Calculated properties

formula  symmetry  theory  result
hexagonal Zr₅InSn₃  P6₃/mcm  r²SCAN  unscreened Drude ħω_p 2.66 eV; lowest unscreened intraband plasma energy over electric-field directions 1.94 eV; lowest plasmon energy 15.71 eV; absorptance averaged over the solar spectrum in the opaque limit 48 %; visible light transmittance of a 10 nm film 26 %; hyperbolic bandwidth 0.00 eV
orthorhombic Sc₁₂Ni₅In  Immm  r²SCAN  unscreened Drude ħω_p 1.75 eV; lowest unscreened intraband plasma energy over electric-field directions 1.42 eV; lowest plasmon energy 13.19 eV; plasmonic quality factor −ε1/ε2 at 633 nm 0.16; absorptance averaged over the solar spectrum in the opaque limit 43 %; visible light transmittance of a 10 nm film 28 %